{"compound": "MgZnSe2", "space_group": "P3m1", "system": "(11-20) surface, 8.3 Å film", "method": "HSE06@PBE", "computed smallest direct gap [eV]": 3.256}
{"compound": "(100) HfTiO4 surface", "space_group": "P21, No. 4", "system": "4.9 Å thick", "method": "GLLB-SC", "computed smallest direct gap [eV]": 4.922}